With r2SCAN+U, we obtain for MnF3 in C2/c an average Bader charge of Mn of 2.09 e and an average Bader charge of F of -0.70 e.

With DFT (r2SCAN), we obtain for cubic SrZn in Pm-3m, no. 221 a nearest-neighbour bond length d(Sr–Zn) of 3.36 Å.

With hybrid DFT (HSE06), we obtain for K2MnCl4·2H2O in I-42m a computed electronic band gap of 5.05 eV.

With DFT (r2SCAN), we obtain for orthorhombic YNb2N4 in Cmcm, no. 63 a compression modulus of 255 GPa.